Computed values

When Si incorporated on the P sublattice in a sheet of GeP (1-in-18 replacement) is calculated with DFT-HSE06 (remark: doubtful), the ionization energy is 5.8 eV. When a two-dimensional (2D) nanosheet of NiPSe3 (C2/m) (2 ML) is calculated with DFT-r2SCAN (remark: not the ground state), the largest spin moment on one atom is 1.365 μB. We ran rev-vdW-DF2 on the ordered Cd0.5Zn0.5S (110) surface (Pmn21) (3.4 Å thick film) (remark: doubtful: it includes the strain energy of another functional's geometry) and found that its surface energy is 0.4 J/m2. When the Ti6GeSi2 (10-10) surface (P-62m) (5.9 Å thick film) is calculated with PET-OMat-S (machine-learned potential), the surface energy is 2.2 J/m2. When Br incorporated on the O sublattice (site 2 of 4) in α-SrTa2O6 (1-in-24 replacement) is calculated with DFT-r2SCAN, the net spin moment of the cell is 0.918 μB and the largest spin moment on one atom is 0.149 μB. We ran DFT-PBEsol on ZrNb3Ti2Ge4 (Amm2) and found that its density of states within about 0.4 eV of the Fermi level is 0.453 states/eV per atom and its energy of mixing from Zr2TiGe2 and Nb2TiGe2 in the P4/mbm structure is -1.540 meV/atom. When the Mg3Rh2Zn4 (001) surface (C2/m) (7.7 Å thick film) is calculated with DFT-PBEsol, the density of states within about 0.2 eV of the Fermi level is 0.390 states/eV per atom. We ran DFT-HSE06 on a sheet of SnGeSe3 (P-31m) (2 layers) and found that its work function is 5.3 eV. When ordered Si0.75Ge0.25S2 (I-42m) is calculated with r²SCAN+D3(BJ), the mean electron effective mass is 0.58 m_e. When the Fr4OCl2 (100) surface (I4/mmm) (8.7 Å thick film) is calculated with DFT-PBEsol, the electron affinity is 1.9 eV. When Pd2Au2AgCu2 (C2/m) is calculated with DFT (LDA), the calculated band gap is 0.0 eV. We ran vdW-DF3-opt2 on the Sc2PdAg (110) surface (Fm-3m) (9.4 Å thick film) and found that its density of states within about 0.2 eV of the Fermi level is 0.929 states/eV per atom.